At the RPBE level, in-plane diffusion of Ga in the Σ = 7 (321)[$\bar{1}$11] symmetric tilt grain boundary of Au (fcc) (remark: the same calculation in r2SCAN missed its lab check) shows an energy of the segregated solute minus that at its most stable site in bulk Au of -0.43 eV.